Calculated properties

[r2SCAN meta-GGA] non-crystalline InGaZnO₄ formed by cooling at 3 kelvin per picosecond, Ga atom (bonded to 4 O; 3.79 Å from the defect) at an O vacancy with one H 3.6 Å away (charge -1; as H on metal; the missing O was bonded to 2 In and 1 Zn; the metals nearest to the vacant site are Zn at 1.4 Å, Ga at 1.5 Å, In at 2.4 Å, Zn at 2.9 Å and Zn at 3.5 Å) (remark: not checked against measurements; a learned potential made the glass; metals trap two of the electrons, and in HSE06 such forms are almost never as stable as charge +1; without the cell's charged background, about 0.2 eV higher per unit of positive charge; with the core hole its sign may differ): initial-state chemical shift of the Ga 1s binding energy from its mean in the defect-free film = -0.12 eV, Ga 1s BE shift (initial state only, same atom, defective minus pristine) = -0.28 eV
[HSE06-D3(BJ)//r2SCAN+rVV10] Ge(111) with a monolayer of H (one on each outermost Ge atom), etch step (*Ge)GeH3 + HF(g) → *GeH + GeH3F(g) (HF breaking the last Ge-Ge back bond), A_cell = 1.25 nm² (remark: its k-points omit Γ, so the gap may be too wide): vacuum-aligned lowest unoccupied level of the product slab, free of gaseous products = -3.06 eV
[RPBE] single Co adatom on the Cu_0.75Bi_0.25 top layer of Cu(111) (remark: not checked against measurements; the added element's arrangement is assumed): ΔE_hop, easy direction = 0.456 eV, adatom–substrate atom exchange barrier = 0.616 eV
[r2SCAN+rVV10] rutile-structured TiO₂ with V-for-Ti substitutions and Ti vacancies (4 and 1, respectively, per 12 f.u.), lowest-energy arrangement identified, zero stress, space group P1, ideal rutile cell setting with a ≤ b (remark: not checked against measurements; another form of the cell is lower in this method; undoped rutile TiO2 comes out much too soft; includes local shifts around the defects): average Ti polar off-centering along a = 0.015 Å, polar displacement parallel to b averaged over titanium sites = 0.060 Å, mean polar off-centring of titanium along the c axis = 0.039 Å
[DD-PBE0 on HSE06 geometries] alpha-quartz silica (P3₂21, trigonal), sulfur–tin complex (S_O–Sn_Si), charge +1, spin 1/2, about C1 symmetry, nucleus: O with 1 Si at 1.62 Å and 1 Sn at 1.91 Å, 3.04 Å from the atom with the most spin: a_iso(¹⁷O) = -7.79 MHz, ¹⁷O dipolar hyperfine coupling T (A∥ = a_iso + 2T) = -3.66 MHz, e²qQ/h for ¹⁷O = -6.05 MHz, N↑ − N↓ in the atom's Voronoi cell = 0.020 electrons
[r2SCAN meta-GGA] 4H-silicon carbide, aluminum–oxygen complex (Al_Si–Oᵢ), 4H polytype, charge 0, Cs symmetry, atom: the defect's O, with 1 C, 1 Si and 1 Al as neighbours: maximum eigenvalue of the atom's 3×3 on-site Hessian block (all other atoms frozen) = 49.8 eV/Å², middle eigenvalue of the on-site force-constant matrix with all other atoms held fixed = 25.2 eV/Å², on-site force constant along the softest direction (all other atoms fixed) = 5.33 eV/Å²
[harmonic transition-state theory on r2SCAN+rVV10//rev-vdW-DF2] surface reaction HCOOH(ads) + Cl(ads) → HCOO(ads) + HCl(ads) on Rh(100) (remark: the same calculation in rev-vdW-DF2 missed its lab check on barriers; freeing the products takes more than this barrier; probably too high; no saddle, and the path may rise further; a reactant or product has no intact minimum): log₁₀(k_1/s⁻¹), forward step, per site with θ = 1 for each adsorbed reactant, T = 200 °C = 2.5, log₁₀(k_1/s⁻¹), forward step, per site with θ = 1 for each adsorbed reactant, T = 300 °C = 4.5, log₁₀(k_1/s⁻¹), forward step, per site with θ = 1 for each adsorbed reactant, T = 400 °C = 5.9
[r2SCAN+rVV10] adsorbate-free β-Ga₂O₃(010), surface Ga atom (bonded to 3 O, and to O of the adsorbate; level with the adsorbate-free surface's top heavy atom) beside the adsorbed product of the step H2O → OH* + H* (H2O dissociates at a bond to H), 0.73 nm⁻² coverage (remark: the surface is metastable, as it has a lower form; the product may have lower forms): d_min(Ga–O) = 1.77 Å, largest bond length d(Ga–O) = 1.87 Å, Ga–O(ads) bond length = 2.01 Å
[r2SCAN+rVV10] lone Pd ad-atom on Ir(111) (remark: this method missed its lab check on barriers): ΔE_hop, easy direction = 0.195 eV
[PBEsol ΔSCF on r2SCAN+rVV10 geometries] hydroxylated hexagonal La2O3(0001), with 10.0 OH per nm², surface O atom (bonded to 2 H and 2 La; donating an H bond to O; 0.1 Å above the adsorbate-free surface's top heavy atom) beside reacted SiMe3Cl (split into C3H9Si (on O) and Cl (on La)), coverage 0.83 per nm² (remark: its lab check passed, but had no case like this; one of several forms of this termination; the surface is metastable, as it has a lower form; other products may be lower; a little less sure, as it converged slowly): E_B(O 1s) (adsorbate-free surface E_vac = 0, calibrated to one experimental line) = 536.69 eV
[r2SCAN+rVV10] O vacancy near the interface of a-HfO₂ on ML WS₂, 6.1 Å into the amorphous HfO2 from interface 1, total charge 0, reaction: the O vacancy + H2 → 2 H on its cations (remark: one path at one site in one model; the H2 is bound to the site; only H's modes are counted; not checked against measurements): forward-barrier shift from zero-point motion with hydrogen = -0.080 eV, ΔE_ZPE‡ (forward, D) = -0.056 eV, ZPE correction to the reverse activation energy (H) = -0.054 eV, zero-point energy correction to the reverse barrier for deuterium = -0.038 eV, ZPE correction to ΔE_rxn with ordinary hydrogen (protium) = -0.025 eV, ZPE correction to ΔE_rxn with D in place of H = -0.018 eV
[RPBE ΔSCF on r2SCAN+rVV10 geometries] clean NiSi(010) surface (indexed in Pnma with b as the shortest axis), C atom (bonded to 2 H, N and C; one of 2 alike) of intact adsorbed SiH3(NEt2), 0.89 nm⁻² coverage (remark: not checked against measurements; the thin slab distorts; the surface is metastable, as it has a lower form): core-level C 1s binding-energy shift (relative to C bonded to 2 H, N and C in gaseous SiH3(NEt2), after adding the adsorbate-free surface's work function) = -0.86 eV
[rev-vdW-DF2 on r2SCAN+rVV10 geometries] amorphous SiO2 with one OH group to six Si (modelled as Si36O75H6), one Cl2 molecule, at one cell's bottleneck, centred 2.2 Å from the nearest atom of the undisturbed glass, closest contact Cl to H 2.75 Å (remark: not checked against measurements; the glass is a bond-switching model): permeation activation energy E_P (maximum along the most favorable pathway through the glass, measured from the free gas) = 0.82 eV, diffusion barrier (highest point on the lowest-barrier path through the glass, relative to the lowest-energy site) = 1.39 eV
[HSE06 hybrid DFT] ferroelectric lithium tantalate (R3c, rhombohedral), substitutional rhodium on the lithium site (Rh_Li) (remark: a further charge may be stable): lowest stable charge state = -2 e
[LAK on r2SCAN geometries] a-In-Zn-O (cation ratio In:Zn = 1:3), Zn atom (bonded to 3 O; 3.48 Å from the defect) at an O vacancy holding one H (charge +1; as H on metal; the missing O was bonded to 1 In and 3 Zn; nearest metals Zn at 2.0 Å, Zn at 2.1 Å, In at 2.4 Å, Zn at 2.8 Å and Zn at 3.4 Å) (remark: such values missed their lab check; a learned potential made the glass): C_Q (e²qQ/h) of ⁶⁷Zn = 55.0 MHz
[RPBE//rev-vdW-DF2] dissociation of adsorbed CH₃CHC into adsorbed CH₂CHC and H on Pt(111): activation energy from the adsorbed reactant = 1.02 eV
[r2SCAN meta-GGA] substitutional Ru on the Sc sublattice at the L12 Al₃Sc Σ11[11̄0](113) STGB, Sc-site substitution at the loosest site, GB area per solute 1.11 nm² (remark: not checked against measurements): solute binding energy relative to a substitutional site in bulk Al₃Sc, negative if bound = 0.29 eV
[r2SCAN meta-GGA] NbC (Fm-3m), Cl trapped at a vacancy of Nb, Cl next to 5 Nb and 9 C, host C displaced off the lattice sites: energy quantum of the softest of the three localised chlorine vibrations with the host held fixed = 28 meV, Cl vibrational energy ħω (middle of three modes, frozen host lattice) = 41 meV, vibrational quantum hν of Cl in a rigid host (stiffest of three modes) = 42 meV
[optB88-vdW//rev-vdW-DF2] elementary step AlCl₃(ads) + CuI(ads) → AlCl₃I(ads) + Cu(ads) on θ-CuAl₂(101) (Al/Cu termination) (remark: this method puts whole depositions too far uphill): reaction energy relative to isolated adsorbed species, without coadsorbate interactions = 0.55 eV
[r2SCAN ΔSCF on r2SCAN+rVV10 geometries] Si0.5Ge0.5(100)-(2×1), with one Cl on each dimer atom, F atom (bonded to Si of the surface) of reacted XeF2 (split into Xe (with no bond to the surface), F (on Ge and Si) and F (on Si)), coverage 0.82 per nm² (remark: its lab check passed, but had no case like this; one random arrangement of the alloy; other products may be lower): E_B(F 1s) (adsorbate-free surface E_vac = 0, calibrated to one experimental line) = 690.75 eV
[HSE06 on r2SCAN geometries] amorphous In-Ga-Zn oxide (In:Ga:Zn = 3:1:2), O atom (bonded to 2 In, 1 Ga and 1 Zn; 3.24 Å from the defect) at an O vacancy holding two H (charge +2; as one H on metal and a hydroxyl; the missing O was bonded to 4 In; nearest metals In at 2.1 Å, In at 2.3 Å, In at 2.3 Å, In at 2.6 Å and Ga at 3.5 Å) (remark: such values missed their lab check; a learned potential made the glass): C_Q (e²qQ/h) of ¹⁷O = 3.90 MHz
[harmonic transition-state theory on r2SCAN+rVV10//rev-vdW-DF2] SiH₂Cl₂(a) → SiHCl₂(a) + H(a) on Si-terminated NbSi₂(101̄2) predosed to a coverage of 9.1 Cl atoms/nm², slab cell with a surface area of 1.53 nm² (remark: the same calculation in rev-vdW-DF2 missed its lab check on clean surfaces' barriers; the layer has a lower arrangement that the search missed; the surface itself rearranges; counts from the reactant's rearranged layer; the top may be too high, as its layer is in a higher form than the reactant's; the search may have missed a lower arrangement of the layer; may include a further rebuilding of the surface; the barrier may be far too high, as the top wasn't joined to the reactant; any barrier to entering the layer is left out; no saddle, as the path falls straight to the products): log10 of the unblocked reaction probability per gas-surface encounter at 300 °C (no blocking by the layer) = -15.8
[r2SCAN molecular dynamics] As2 Ga1 In1, As primary knock-on atom (PKA), CuAu-ordered zinc blende structure, bonded to 2 Ga and 2 In, 144-atom cell at 0 K, kicked along [1 -0.15 -0.7], 42° from pointing at a bonded neighbour, on a line that passes 1.1 Å from the As atom 4.2 Å ahead (remark: not checked against measurements): excess energy of the relaxed damaged cell over the undamaged cell following a recoil of 15.7 eV = 5.70 eV, excess energy of the relaxed damaged cell over the undamaged cell following a recoil of 17.2 eV = 5.38 eV
[r2SCAN meta-GGA] a-In-Zn-O (cation ratio In:Zn = 1:5), Zn atom (bonded to 4 O; 2.37 Å from the defect) at interstitial H (charge +1; as a hydroxyl; nearest metals Zn at 2.2 Å, Zn at 2.4 Å, Zn at 2.4 Å, Zn at 2.7 Å and In at 2.7 Å) (remark: such values missed their lab check; a learned potential made the glass; includes a lasting rearrangement of the glass): C_Q (e²qQ/h) of ⁶⁷Zn = 16.0 MHz, electric-field-gradient (EFG) asymmetry η = 0.68
[HISS] P-for-Si substitution near the Si₂N₂O/Si(001) interface, d_int = 3.5 Å (in Si, from interface #1) (remark: one site in one model; one charge is only metastable; includes a wider rearrangement of the stack; an unsure charge correction; the same calculation in HSE06 missed its lab check): (+1/0) charge transition level above the Si VBM = 2.04 eV
[r2SCAN molecular dynamics] Si(100)-(2×1):H with one H per dimer Si atom, one impact of a neutral 25 eV Xe atom, normal incidence, b = 1.92 Å and 0.14 Å to Si atoms at 1.2 Å and 2.5 Å below the top respectively, T_s = 0 K (remark: one trajectory, not a mean): kinetic energy of the remaining atoms at the end of the simulation (574 fs) = 2.98 eV, net potential energy gained by the end of the 574 fs simulation = 14.32 eV, final energy loss to the surrounding solid through damping after 574 fs = 7.61 eV
[r2SCAN ΔSCF] carbon (Fd3̄m, cubic), arsenic–magnesium complex (As_C–Mg_C), charge +1, atom: Mg with 9 C at 1.84 to 2.11 Å and 1 As at 2.21 Å, part of the defect (remark: such values missed their lab check, which had only other elements; one k-point can split like atoms by about 0.3 eV; the frozen core may make Mg's shifts 10 to 20% too large): Mg 2p XPS chemical shift vs. Mg on the C site (q = -2) = 5.93 eV, Mg 2p BE shift due to initial-state effects, relative to the Mg-on-C defect at q = -2 = 5.85 eV, final-state contribution to the Mg 2p core-level shift relative to Mg on the C site in charge state -2 = 0.08 eV
[transition-state theory on rev-vdW-DF2//r2SCAN+rVV10] otherwise clean GaP(110), reaction H2(g) + CH3* → H* + CH4(g) (exchange with a surface group; the molecule's H atom bonds to the surface group's C atom, and the rest of the molecule stays on the surface) at a surface Ga atom, a neighbouring P bears H, 1.25 nm² cell (remark: not checked against measurements): log10 of the barrier-crossing rate in s⁻¹ per vacant site from the gas phase at 400 °C and 1 Torr = -6.1, log10 of the barrier-crossing rate in s⁻¹ per vacant site from the gas phase at 550 °C and 1 Torr = -4.5, log10 of the barrier-crossing rate in s⁻¹ per vacant site from the gas phase at 700 °C and 1 Torr = -3.3
[HSE06 hybrid DFT] monoclinic hafnium oxide, tungsten–vacancy complex (W_Hf–Va_Hf), charge -1, spin 1/2, about C1 symmetry, nucleus: O with 4 Hf at 2.12 to 2.25 Å, 2.74 Å from the atom with the most spin (remark: this charge is never the stable one): p contribution to the site's PAW-sphere spin magnetisation = 0.014 electrons
[B3LYP-D4/C-PCM with no outer waters] aqueous [Sn(C2H3O2)(OH)4(H2O)]⁻, octahedral, singlet, ligand bound by 1 carboxyl O; ligand, in any protonation state: acetate: bond distance d(O–H) for the H with the most positive atomic charge = 0.972 Å, ZPE = 332.8 kJ/mol, Sn coordination number = 6
[ωB97M-V//r2SCAN+rVV10] hydroxylated α-Al2O3(0001), with 15.3 bridging OH per nm², reaction O-H* + Ni(acac)2 → O-Ni(acac)* + Hacac (first ligand exchange), 1.37 nm² cell (remark: r2SCAN+rVV10 missed its lab check on barriers; a spin crossing wasn't calculated; a structure isn't fully relaxed): transition-state energy relative to the adsorbed state = 0.75 eV, overall kinetic barrier for reaction and desorption (largest cumulative climb between any state and a later one) = 1.67 eV
[r2SCAN+rVV10] Y₂O₃(111) (bixbyite phase, fluorinated, 3.1 μ-F/nm²) + 1.0 adsorbed HF/nm², 1.94 nm² slab cell: ⟨q_Bader⟩, added H, CN_O = 1 = 0.56 e, d_H-O (avg.), added H bound to 1 O = 0.963 Å